DFT results

Calculations on BaSbAsBi [Cm] with LDA yield an E_f of -0.54 eV/atom. Calculations on zinc-blende CuBr with PBEsol+SOC yield an E_f of -0.32 eV/atom. In experiments on CuBr (F-43m), the formation enthalpy is -25 kcal/mol (298 K). With HSE06, we obtain for Y4Ga2N [I4/mmm] an E_f of -0.92 eV/atom. Calculations on NiPdAu2Sn8 [I4/mmm] with SevenNet-l3i5 (machine-learned potential) yield an E_f of -0.20 eV/atom. With TPSS, we obtain for LiRhO2 [Fd-3m] (remark: doubtful: it includes the strain energy of another functional's geometry) an E_f of -1.26 eV/atom. With PBEsol, we obtain for MgAg2Al2 [C2/m] an E_f of -0.12 eV/atom. With r²SCAN, we obtain for Sc2InN3 [Pmmm] an E_f of -1.42 eV/atom. With MS2, we obtain for HfTi2S6 [C2/m] (remark: doubtful: it includes the strain energy of another functional's geometry) an E_f of -1.51 eV/atom. Calculations on Ba4AsSe2Br [P2/m] with HSE06 yield an E_f of -2.03 eV/atom. With r²SCAN, we obtain for Al4NiZn3 [P4/mmm] an E_f of -0.11 eV/atom. Calculations on ReAg8 [I4/mmm] with r²SCAN yield an E_f of 0.40 eV/atom. With HSE06, we obtain for SrCa2Ga [P4mm] an E_f of -0.20 eV/atom. Calculations on Hf2GaC [R-3m] with SCAN+rVV10 yield an E_f of -0.85 eV/atom. With LDA, we obtain for MoIr5 [Cmmm] (remark: doubtful: it includes the strain energy of another functional's geometry) an E_f of -0.21 eV/atom. With r²SCAN, we obtain for SrHfIrAl [F-43m] an E_f of -0.20 eV/atom. With AM05, we obtain for Sr3Mg2CoO6 [C2] an E_f of -2.33 eV/atom. Calculations on ScSi2TaO8 [I-4] with LDA (remark: doubtful: it includes the strain energy of another functional's geometry) yield an E_f of -3.34 eV/atom. Calculations on ScGeSe3 [Cmc21] with HSE06 (remark: doubtful: it includes the strain energy of another functional's geometry) yield an E_f of -1.01 eV/atom. Calculations on MgPtGa3 [I4mm] with r2SCAN+SOC yield an E_f of -0.42 eV/atom. With LDA, we obtain for La2CdCuSi2 [P-6m2] an E_f of -0.55 eV/atom. With PBEsol, we obtain for LaRuNi [Imma] an E_f of -0.25 eV/atom. With r2SCAN-L, we obtain for Sc2N [I41/amd] (remark: doubtful: it includes the strain energy of another functional's geometry) an E_f of -1.36 eV/atom. With WC, we obtain for HfTi2Ru [P4/mmm] (remark: doubtful: it includes the strain energy of another functional's geometry) an E_f of -0.34 eV/atom. Calculations on Zr2TiTe6 [P-3m1] with r2SCAN+rVV10+SOC yield an E_f of -0.97 eV/atom.